{"compound": "tetragonal GaMoNbSc", "space_group": "P4mm, tetragonal", "system": "-0.5% (110) biaxial strain", "method": "HSE", "computed energy band gap [eV]": 0.00}
{"compound": "orthorhombic Cd3Se2Te", "space_group": "Imm2, orthorhombic", "method": "HSE", "computed energy band gap [eV]": 1.30}
{"compound": "orthorhombic GeHfO8Pb2", "space_group": "Cmm2, orthorhombic", "system": "fixed HfSn2GeO8 cell", "method": "LDA", "computed energy band gap [eV]": 0.95}
{"compound": "monoclinic AuBaScTe3", "space_group": "P21/m, monoclinic", "method": "GGA-PBEsol", "computed energy band gap [eV]": 0.00}
{"compound": "AgZrZnSn", "space_group": "Pmmm", "method": "LDA", "computed energy band gap [eV]": 0.00}
{"compound": "monoclinic AsNaSe3", "space_group": "C2/m, monoclinic", "method": "HSE", "computed energy band gap [eV]": 1.76}
{"compound": "rhombohedral Cd2MgTe5Zn2", "space_group": "R3m, rhombohedral", "method": "PBEsol+U", "computed energy band gap [eV]": 0.85}
{"compound": "trigonal Cl6PbRbSb", "space_group": "P312, trigonal", "system": "at 1 gigapascals", "method": "PBEsol+D3", "computed energy band gap [eV]": 2.83}